Computed values

Task: estimate the r2SCAN+rVV10 result for the etch step (*Si)2(*SiH)SiF + HF(g) → (*Si)2SiF2 + *SiH2 (HF breaking the Si-Si dimer bond; biaxially strained by -2%) on Si(100) 2×1 with both atoms of every dimer bearing one H (1.14 nm^2 surface supercell) (remark: not checked against measurements).
Answer: pre-reaction adsorption energy, negative for a bound state -0.38 eV and reaction energy from the separated reactants to the product -1.51 eV